[r2SCANh] hexagonal CaCdO₂ (P6₃mc, hexagonal): V/N = 13.3 Å^3/atom
[r2SCAN] monoclinic KLaMg₄P₄ (P2/c, monoclinic): net spin moment = 0.00 μB per atom
[PBEsol+DMFT at 600 K with J = 0.52 eV and a fixed double counting] hexagonal Nb₂Mn₃Si (P6₃/mmc, hexagonal), j: 0.52, double counting: fixed, kelvin: 600: magnetic-ion PDOS normalized to the total DOS at the poorer DMFT gap edge (0 when the gap is absent or determined by a wide band) = 0.0 %
[PBE] A15 Mo₃Si: theoretical energy gap = 0.00 eV; vs experiment: band gap = 0 eV (a metal, no gap)